Compound; Space group; System; Functional; Remark; Result
K2ThSeS2; C2/m, no. 12; Th vacancy (V_Th); r2SCAN+rVV10 with HSE06 band edges; further charges may be stable; "zero-phonon energy for electron capture at a centre of charge -3 1.38 eV; lattice relaxation energy for electron capture by the -3 charge state 0.71 eV; average phonon energy for electron capture in charge state -3 18 meV; lower-bound estimate of the Huang–Rhys parameter S for electron trapping in charge state -3 40.6; classical NMP barrier (e⁻ capture, initial charge state -3) 0.16 eV; free-to-bound emission peak (radiative electron capture, initial q = -3) 0.67 eV"
BiCuO2 (bismuth copper oxide); C2/m, no. 12; (0 1 0) face, BiCuO2 termination above BiCuO2, from the bulk band edges; DFT (r2SCAN); -; conduction band minimum below the vacuum level 3.6 eV
Ca2Ta2O7 (calcium tantalum oxide); C2/m, no. 12; interstitial Ca (Ca_i); r2SCAN with HSE06 band edges; further charges may be stable; "N_unpaired (q = +2) 0.00; N_unpaired (q = +1) 1; N_unpaired (q = 0) 0.00"
BiPO4; P21/m; F on O's site, site 2e at 0.37 0.25 0.6, in the growth that favours it most; r2SCAN with HSE06 band edges; -; formation energy with the Fermi level at midgap 0.20 eV